[DFT (r2SCAN)] Na₃Ba₃As₂Bi (P6̄2m, hexagonal), at a pressure of 3 GPa: hole mass (harmonic mean over directions) = 0.299 m_e
[DFT (PBEsol)] Ni₂CoGaO₆ (R3, rhombohedral): largest spin moment on one atom = 1.086 μB